DFT results

PBE run on zinc-blende aluminium antimonide, [110] axis strained uniaxially by +1.6% finished: energy relative to the unstrained cell = 1.662 meV/atom, uniaxial stress, positive in tension = 1.183 GPa